The reaction O-InMe(dmp)* + NH3 → O-In(NH2)(dmp)* + CH4 (co-reactant's ligand exchange; following O-H* + InMe2(dmp) → O-InMe(dmp)* + CH4; the grafted In is bonded to one O of the surface; dmp = 3-dimethylaminopropyl) on α-cristobalite SiO2(101) slab with 4.9 single Si–OH groups per square nanometer of surface (1.63 nm² cell) was studied in r2SCAN+rVV10 (remark: this method missed its lab check on barriers; a higher saddle may lie on the way), where its activation energy from the adsorbed state equals 1.27 eV and its ETS relative to the separated reactants equals 0.55 eV.